{"formula": "NiRhF6 (0001)", "sg": "R-3", "case": "a half-occupied layer of Ni termination above 3 F", "xc": "r²SCAN", "perpendicular relaxation of the outermost nickel atoms away from the slab's central plane [Å]": -2.10}
{"formula": "CuAlBr4 (copper(I) tetrabromoaluminate)", "sg": "P-42c", "case": "Al-site Si (SiAl)", "xc": "r2SCAN+rVV10 with HSE06 band edges", "number of unpaired electrons per defect of charge +1": 0.00, "number of unpaired electrons per defect of charge 0": 1, "number of unpaired electrons per defect of charge -1": 0.00}
{"formula": "W2O3(PO4)2", "sg": "Pnma", "case": "interstitial W (W_i)", "xc": "r2SCAN with HSE06 band edges", "remark": "further charges may be stable", "number of unpaired electrons per defect of charge +6": 0.00, "number of unpaired electrons per defect of charge +5": 1, "number of unpaired electrons per defect of charge +4": 2, "number of unpaired electrons per defect of charge +3": 3, "number of unpaired electrons per defect of charge +2": 2}
{"formula": "Y3TaO7", "sg": "C222_1", "case": "Y vacancy (VY), 4a site at x = -0.03, y = 0, z = 0, growth conditions giving the lowest defect formation energy", "xc": "r2SCAN with HSE06 band edges", "defect formation energy at mid-gap [eV]": 1.28}
{"formula": "A15 trimolybdenum silicide (110)", "sg": "Pm-3n", "case": "a half-occupied layer of Si termination above Mo", "xc": "r²SCAN", "vacuum work function [eV]": 4.59}
{"formula": "pyrochlore lanthanum hafnium oxide", "case": "interstitial O (O_i)", "xc": "HSE06", "ε(+/0) − Ev [eV]": 0.94, "Ec − ε(+/0) [eV]": 5.04, "ε(0/2-) − Ev [eV]": 1.59, "Ec − ε(0/2-) [eV]": 4.39}
{"formula": "V5S8", "sg": "C2/m", "case": "(100) surface, ending in S over S and 3 V and, on the other side, ending in VS2 over VS2", "xc": "r²SCAN", "surface energy averaged over both terminations [J m⁻²]": 0.59, "mean tensile surface stress τ (in-plane average) [N/m]": 1.0}
{"formula": "CrTi2Se6", "sg": "C2/m", "xc": "r2SCAN+rVV10", "net moment μ_net of the free-standing layer [μB per formula unit]": 2.6, "single-layer thickness (outermost atoms, center to center) [Å]": 3.09, "lattice strain on going from bulk to free-standing monolayer [%]": -0.3, "interlayer spacing in the crystal [Å]": 6.27, "shortest interlayer contact [Å]": 3.75}
{"formula": "K2Mo2O7 (potassium dimolybdate)", "sg": "P-1", "case": "(001) face, O termination above K", "xc": "r²SCAN", "theoretical energy gap at the surface [eV]": 3.81}
{"formula": "alpha-Al2O3", "sg": "R-3c", "case": "Ca on Al's site next to La on Al's site", "xc": "HSE06", "ε(0/-) − Ev [eV]": 1.53, "Ec − ε(0/-) [eV]": 6.58}
{"formula": "Ba4MgSi2N6", "sg": "Fddd", "case": "O on N's site, site 32h at 0.09 0.37 0.44", "xc": "HSE06", "remark": "further charges may be stable", "ε(+/0) − Ev [eV]": 2.53, "Ec − ε(+/0) [eV]": 0.02}
{"formula": "BiIn2Se4", "sg": "P4/nnc", "xc": "r2SCAN+rVV10", "theoretical direct band gap [eV]": 2.06, "theoretical band gap in the presence of spin-orbit coupling [eV]": 1.49}
{"formula": "Rb2HgO2 (110)", "sg": "I4/mmm", "case": "Rb2HgO2 termination above Rb2HgO2", "xc": "r²SCAN", "perpendicular relaxation of the outermost rubidium atoms away from the slab's central plane [Å]": 0.00, "perpendicular relaxation of the outermost mercury atoms away from the slab's central plane [Å]": -0.06, "perpendicular relaxation of the outermost oxygen atoms away from the slab's central plane [Å]": -0.08}
{"formula": "BeSiAsP", "sg": "I2_12_12_1", "case": "Si-site Nb (NbSi), at the allowed chemical potentials that minimize its formation energy", "xc": "r2SCAN with HSE06 band edges", "defect formation energy at the valence band maximum (q = +1) [eV]": 2.02, "defect formation energy at the valence band maximum (q = 0) [eV]": 2.58, "defect formation energy at the valence band maximum (q = -1) [eV]": 3.91, "defect formation energy at the valence band maximum (q = -2) [eV]": 6.37}
{"formula": "SrMnAsF (102)", "sg": "P4/nmm", "case": "MnF termination above As", "xc": "r²SCAN", "Mn magnetic moment (topmost sites, within atomic spheres) [Bohr magnetons]": 4.08}
{"formula": "Zr3GaO (001)", "sg": "Cmcm", "case": "ZrGa termination above Zr", "xc": "r²SCAN", "vacuum work function [eV]": 3.92}